First-principles data

We ran r2SCAN on Ag2CaPbBr6 in R3 and found that its average volume per atom is 30.9 Å^3/atom.
When GeSi5C6 in P3m1 is calculated with HSE06, the calculated direct band gap is 4.118 eV.
We ran r2SCAN on WP in I4_1md (remark: without LO-TO splitting) and found that its maximum zone-center phonon frequency (no LO-TO splitting) is 454 cm-1.
When BiIn2Ni4Ti4Sb in I-4 (-1% biaxial strain in the (001) plane) is calculated with PBEsol, the lowest Γ-point phonon frequency excluding acoustic modes (imaginary reported as negative) is 91.03 cm-1.
When trigonal Se in P3121 (-2.25% biaxial strain in the (10-10) plane, other dimensions held) is calculated with vdW-DF2, the lowest Γ-point phonon frequency excluding acoustic modes (imaginary reported as negative) is 101.4 cm-1.
When CoMoNb2 in P4/mmm (+3.6% uniaxial strain along [001], other dimensions held) is calculated with PBEsol, the total magnetic moment per atom is 0.27 Bohr magnetons per atom.
We ran r2SCAN on TiAg3LiSe4 in P-43m and found that its a is 6.131 angstrom, its mass density is 5.002 g/cm³, its nearest-neighbor distance averaged over all atoms is 2.557 angstrom and its average distance from Se to its 5 nearest neighbors is 2.622 angstrom.
We ran PBEsol on Al3Ag2Sr in P6/mmm and found that its DOS within ~0.4 eV of EF is 0.291 states/eV per atom.
When Ag2CdGeS2Se2 in C2 is calculated with PBEsol, the incompressibility is 58 GPa.
When SrBO3 in P1 is calculated with PBEsol (remark: doubtful: two programs disagree under PBEsol), the effective mass of electrons is 0.85 m_0.
When Lu3N2 in P-3m1 is calculated with r2SCAN, the ρ × λ parallel to the c axis is 86.86 10⁻¹⁶ Ω m².
We ran SevenNet-0 (machine-learned potential) on Ga3InN4 in R3m and found that its average volume per atom is 12.8 Å^3/atom.